formula, space group, method, calculated bandgap [eV]
Rb2PdI5, C2/m, DFT-r2SCAN, 0.23